Calculated properties

With LAK on r2SCAN geometries, we obtain for an In atom (neighbours O at 2.10, 2.20, 2.21 and 2.22 Å; nearest metal Ga at 3.07 Å; 3.54 Å from the defect) with the most spin in its sphere at interstitial H (charge 0; as a hydroxyl; nearest metals Ga at 2.4 Å, Zn at 2.6 Å, In at 2.7 Å, Ga at 3.2 Å and Zn at 3.2 Å) in amorphous InGaZnO4 of low density (4.75 g/cm³) (remark: a learned potential made the glass; it may ionize in a larger cell) a spin-up minus spin-down s-electron count in the atomic PAW sphere of 0.196 electrons, a p-projected spin density integrated over the atomic PAW sphere of 0.091 electrons and an atomic d spin population ρd within the PAW radius of -0.007 electrons.